Simulation summary

gaseous NbCl5⁻ (doublet, anion of: niobium pentachloride) was studied in ωB97X-D3(BJ), where its distance from the Nb centre to the nearest ligand Cl atom equals 2.311 Å, its largest Nb–Cl separation between centre and ligand equals 2.399 Å, its minimum Cl-Nb-Cl angle equals 90 degrees and its largest Cl–Nb–Cl bond angle equals 180 degrees.

Within r2SCAN-D4//ωB97X-D3(BJ), electron-impact ion-pair formation from gas-phase MoCl4Br giving MoCl4⁺ and Br⁻ (remark: not checked against measurements) is found to have an E_th (thermochemical, 0 K) of 6.79 eV.

Within GGA-PBEsol, Cl randomly substituted for N in NTi (space group No. 225) (12.0 defects per 100 lattice sites, i.e. 24% of the N sublattice) is found to have a typical Cl–Cl nearest-neighbor distance of 2.92 Å, a typical d_NN(Cl→N) of 2.99 Å, a typical d_NN(Cl→Ti) of 2.35 Å, a typical N–N nearest-neighbor distance of 2.98 Å, a typical d_NN(N→Ti) of 2.00 Å and a typical Ti–Ti nearest-neighbor distance of 2.73 Å.

Within ωB97M-V//ωB97X-D3(BJ), the gas-phase dissociative electron attachment e⁻ + HfF4(NMe3) → HfF3(NMe3) + F⁻ (remark: not checked against measurements) is found to have an E_th (thermochemical, 0 K) of 3.75 eV.

Within r2SCAN+rVV10, the reaction [C4H12NSi]* + Ru(tmm)(CO)3 → [C4H12NSi]Ru(tmm)(CO)2* + CO (Ru(tmm)(CO)3 = tricarbonyl(trimethylenemethane)ruthenium) at a full inhibitor layer of bis(dimethylamino)dimethylsilane (bound by SiMe2(NMe2)2 + H* → SiC4H12N* + C2H7N; 1.4 per nm²) on Cu native-oxide surrogate, Cu2O(100) with 5.6 bridging OH per square nanometer (1.43 nm² surface unit cell) (remark: not checked against measurements; an unconfirmed saddle) is found to have a transition-state energy relative to the separated reactants of 1.51 eV and a surface reaction barrier starting from the adsorbed state of 2.22 eV.

the gas-phase electron-impact dissociative ionization e + WF3Cl → WF2Cl⁺ + F + 2e was studied in B2GP-PLYP-D3(BJ)//ωB97X-D3(BJ) (remark: not checked against measurements; a ground state's spin is unsure), where its E_th (thermochemical, 0 K) equals 13.51 eV.

The quadruple Shockley stacking fault (4,4) on (0001) in SiC (space group P63mc) (4H polytype, Zhdanov numbers counted towards the Si face) was studied in r²SCAN, where its normal displacement across the fault (positive for expansion) equals -0.015 Å and its potential energy offset for electrons across the fault, cation-face side minus anion-face side equals -0.257 eV.

Within DD-r2SCAN, a v_{O}-v_{In} pair in bixbyite In2O3 (space group No. 206) (ground-state structure at each charge state q) (remark: not checked against measurements) is found to have a lowest eigenvalue of the elastic dipole tensor in charge state -1, with the Fermi level at the VBM (positive for lattice expansion) of -0.5 eV, an intermediate principal value of the elastic dipole tensor (positive = expansive) for charge state -1, Fermi level at the VBM of 6.5 eV and a P_1 in the -1 charge state for E_F = E_v (elastic dipole principal values ordered P_1 ≥ P_2 ≥ P_3, positive for dilatation of the crystal) of 7.6 eV.

Within r2SCAN+rVV10, one CO2 molecule in densified amorphous SiO2 network (most stable site in a single supercell, center 2.48 Å from the nearest unperturbed host atom, shortest guest–host distance d(C–O) = 2.58 Å, static) (remark: the glass is a bond-switching model) is found to have a highest harmonic frequency of the guest (host atoms fixed) of 2420 1/cm, a 2nd highest harmonic eigenfrequency of the guest with the glass immobilised of 1360 1/cm, a guest harm. vib. freq. (3rd highest, glass fixed) of 630 1/cm, a harmonic vibrational frequency of the guest's 4th highest mode with the glass atoms frozen of 620 1/cm, a harmonic vibrational frequency of the guest's 5th highest mode with the glass atoms frozen of 220 1/cm and a harmonic vibrational frequency of the guest's 6th highest mode with the glass atoms frozen of 180 1/cm.

A Si_{Hf}-C_{O} pair in monoclinic HfO2 (net charge +2, at the O lattice position having 3 Hf atoms 2.04 to 2.14 Å away) was studied in r²SCAN, where its Q_O (Bader, single atom at r = 1.9 Å from the defect centre) equals -1.19 e, its Q_O (Bader, single atom at r = 2.0 Å from the defect centre) equals -1.24 e, its Q_O (Bader, single atom at r = 2.3 Å from the defect centre) equals -1.47 e, its Q_O (Bader, single atom at r = 2.4 Å from the defect centre) equals -1.48 e, its Q_Hf (Bader, single atom at r = 2.7 Å from the defect centre) equals 2.55 e and its Q_O (Bader, single atom at r = 2.7 Å from the defect centre) equals -1.48 e.

Ta(HN(CH3)2)(N(CH3)2)3N adsorbed on N-terminated ε-TaN(10-11) was studied in optB88-vdW//rev-vdW-DF2 (remark: the same calculation in rev-vdW-DF2 missed its lab check), where its E_f (vs. Ta(s), CH4(g), NH3(g), H2(g)) equals 1.20 eV.

Within HISS, Cl-doped amorphous In-Ga-O (one Cl_O, In:Ga = 2:1) (where the removed O had bonds to Ga (1.85 and 2.23 Å) and In (2.17 and 2.18 Å)) (remark: a learned potential made the glass; not checked against measurements; one site in one model) is found to have a ΔE_rxn of O vacancy filling (½Cl2 reference, charge 0 → +1, E_F = E_C, negative when favored) of -1.88 eV and a ΔE_rxn of O vacancy filling (½Cl2 reference, charge +2 → +1, E_F = E_C, negative when favored) of -1.96 eV.

The reaction MoO2Cl2 → MoO2Cl* + Cl* at a full inhibitor layer of ethanol (bound by EtOH → C2H5O* + ½ H2; 5.4 per nm²), less one molecule per cell, on clean (0001) surface of cobalt (1.47 nm² surface unit cell) was studied in r2SCAN+rVV10 (remark: not checked against measurements; the reference layer relaxed to a lower form), where its reaction energy to the adsorbed products, relative to the separated reactants equals -2.27 eV.

Within rev-vdW-DF2 with spin-orbit coupling, the midpoint configuration between AbC AcB and AbC BaC in antiparallel-stacked bilayer HfS2 (stacking written from the bottom layer up, anion sites capitalized, field-effect doping with two symmetric gates, 300 K electronic temperature, no relaxation upon doping) (remark: not checked against measurements) is found to have an electronic free energy relative to AbC AcB stacking with 3×10¹³ electrons per cm² of 11.59 meV per unit cell.

Si_{Be} in wurtzite BeO (space group No. 186) (defects of charge +2 at 1×10²⁰ cm⁻³, no scattering by free electrons or holes, mean over crystal directions) was studied in HSE06 (partly with r2SCAN force constants) + T-matrix and Boltzmann transport (remark: the same calculation in r2SCAN missed its lab check on dopants that give free carriers; the defect's scattering is probably a little low), where its decrease in the lattice contribution to the thermal conductivity at 300 K equals 47 % and its excess thermal resistivity at 300 K equals 2.3 m K/kW.

a single gas-phase pair of neutral V and Tc atoms (lowest-energy electronic solution found, vs. two non-interacting atoms) was studied in scalar-relativistic LDA (remark: not checked against measurements), where its pair interaction energy at an interatomic distance of 1.2 Å equals 23.96 eV, its pair interaction energy at an interatomic distance of 1.3 Å equals 9.229 eV, its pair interaction energy at an interatomic distance of 1.4 Å equals 0.658 eV, its pair interaction energy at an interatomic distance of 1.5 Å equals -4.030 eV and its pair interaction energy at an interatomic distance of 1.6 Å equals -6.331 eV.

A Hf atom (bonded to 6 O at 1.90 to 2.28 Å; 2.0 Å from the defect's centre; 0.4 Å into the amorphous HfO2 from the interface) at an O vacancy (charge +2; 0.5 Å into the amorphous Al2O3 from the interface) in a stack of a-HfO2 on a-Al2O3 was studied in PBEsol ΔSCF on HSE06 geometries (remark: atoms' shifts narrowly missed their lab check; one small model of the interface; includes a wider rearrangement of the stack; the frozen core made Hf's shifts 21% too large in test molecules), where its E_B − ⟨E_B⟩ for Hf 4f (average taken inside the amorphous HfO2 without the defect) equals 0.55 eV, its initial-state Hf 4f CLS vs. the mean line of the defect-free a-HfO2 interior equals 0.40 eV and its final-state relaxation component of the hafnium 4f photoemission shift from the average line inside the amorphous HfO2 before the defect is introduced equals 0.15 eV.

Within HSE, a Mn_{i}-B_{Si} pair in diamond cubic Si (space group No. 227) (charge 0, spin 2, about Cs symmetry, nucleus: Mn with 1 B at 2.25 Å and 9 Si at 2.41 to 2.81 Å, part of the defect and with the most spin) (remark: transition-metal guests' couplings missed their lab check; the orbital term is left out, and may be large) is found to have a principal value of A(⁵⁵Mn) with the smallest absolute value of -87.0 MHz, a ⁵⁵Mn principal HFCC A_ii (intermediate in magnitude) of -106 MHz, a ⁵⁵Mn hyperfine matrix eigenvalue with the largest absolute value of -130 MHz and a ⁵⁵Mn A_iso (core-polarisation contribution) of -228 MHz.

Within rev-vdW-DF2, CHCHCCHCH adsorbed on Si-terminated NiSi2(111) is found to have a net adsorbate charge (Bader partitioning of the electron density) of -2.11 e, a work-function difference between the surface with and without the adsorbate, one adsorbate per 1.15 nm² of -0.37 eV and a highest harmonic vibrational frequency of the adsorbate of 3060 1/cm.

Within HSE06 on r2SCAN geometries, an O atom (bonded to 2 In and 2 Zn at 2.01 to 2.21 Å) in amorphous indium zinc oxide with an atomic In:Zn ratio of 1:1 (defect-free quenched configuration #4) (remark: such values missed their lab check; a learned potential made the glass) is found to have a ¹⁷O quadrupolar coupling constant C_Q of -1.11 MHz.

Within rev-vdW-DF2, the surface reaction BC(ads) → B(ads) + C(ads) on Ru(10-15) is found to have a length of the breaking B-C bond in the transition state of 1.93 Å, a magnitude of the imaginary frequency at the transition state in the rigid-slab approximation of 226 1/cm, a q_ads(TS), net Bader charge of -0.58 e and a zero-point energy contribution to the forward activation barrier of -0.03 eV.

Within ωB97M-V//ωB97X-D3(BJ), the gas-phase dissociative ionization e⁻ + Hf(MeCp)(NMe2)2 → Hf(NMe2)2⁺ + MeCp + 2 e⁻ (remark: not checked against measurements) is found to have an E_th (thermochemical, 0 K) of 10.00 eV.

The reaction Hf(NMe2)3* → Hf(NMe2)2* + NMe2* (further dissociation; following Hf(NMe2)4 → Hf(NMe2)3* + NMe2*; the grafted Hf is bonded to two O of the surface) on bare amorphous InGaZnO4 (1.16 nm² cell) was studied in rev-vdW-DF2//r2SCAN+rVV10 (remark: not checked against measurements; one patch of a glass that a learned potential made; the initial surface has a lower form), where its reaction energy to the product at the most stable site found equals -1.05 eV.

the gas-phase ion-pair formation e⁻ + Si(nBu)F2 → Si(nBu)F⁺ + F⁻ + e⁻ was studied in PBE0-D3(BJ)//ωB97X-D3(BJ) (remark: not checked against measurements), where its E_th (thermochemical, 0 K) equals 9.74 eV.

Within PBEsol on HSE06 geometries, an O_{i}-O_{i} pair in alpha-Al2O3 (space group No. 167) (charge +2, spin 1, about C1 symmetry, nucleus: O with 4 Al at 1.87 to 1.99 Å, 2.41 Å from the atom with the most spin) is found to have a ¹⁷O hyperfine coupling (A_xx + A_yy + A_zz)/3 of -3.98 MHz, a ¹⁷O dipolar hyperfine coupling T (A∥ = a_iso + 2T) of -6.92 MHz, a C_Q(¹⁷O) of 1.51 MHz and a Voronoi spin population of the atom of 0.083 electrons.

Bi on Pd's site in amorphous Pd78Cu6Si16 (mean over sites) was studied in r²SCAN (remark: not checked against measurements; a learned potential made the glass; only 2 sites gave a value; sites were chosen for an easy hop of the host's atom), where its dopant–vacancy pair binding energy, adjacent Pd vacancy, positive if attractive equals 0.27 eV and its E_m (hop into adjacent Pd vacancy) equals 0.51 eV.

Within RPBE//r2SCAN+rVV10, w-ZnO(10-10) (wurtzite) following HCl adsorption on the clean surface to θ = 0.7 nm⁻² (surface unit cell of 1.34 nm²) is found to have a shift of the vacuum level from the unmodified surface, relative to the potential deep in the slab of 0.13 eV.

Randomly placed interstitial O atoms in Mo (space group Im-3m) (3.0 per 100 lattice sites) was studied in GGA-PBEsol, where its N(E_F) equals 0.64 states/(eV atom).

Within transition-state theory on ωB97M(2)//PBE0-D3(BJ) with Lindemann falloff, the gas-phase reaction Co(iPr-amd)2 → CoH(iPr-amd) + CH3CH(CH3)NC(CH3)NC(CH3)CH3 (iPr-amd: N,N'-diisopropylacetamidinate) (remark: the same calculation in ωB97M-V missed its lab check on main-group rates; the saddle lies below the separated products) is found to have a common logarithm of the gas-phase rate coefficient in s⁻¹ at 300 °C, N2 pressure 100 Pa of -2.5.

Within RPBE, an N dangling bond (backed by three Ga) near the interface of Si3N4 on the polar faces of GaN (0.8 Å into the GaN from interface 2, the N face, (000-1), of GaN against Si3N4, total charge 0, reaction: N• + H2 → N-H + H) (remark: one path at one site in one model; the released atom ends up bonded, not free; not checked against measurements) is found to have an E_TS relative to neutral DB + H2(g) of 0.94 eV and a total-energy change from separated reactants to separated products of -0.06 eV.

Within PBEsol on r2SCAN geometries, interstitial Al in W2N (space group I41/amd) (remark: not checked against measurements; the host's order may not be its lowest; a lower, wholly distorted structure isn't counted; it pushes an atom of N off its site) is found to have a heat of solution of Al from bulk aluminum of 6.39 eV.

Within ωB97X-D3(BJ), gaseous Me2O (name: dimethyl ether) is found to have a length of the shortest C-H bond of 1.091 Å, a largest bond distance r(C–H) of 1.099 Å and a length of the C–O bond of 1.408 Å.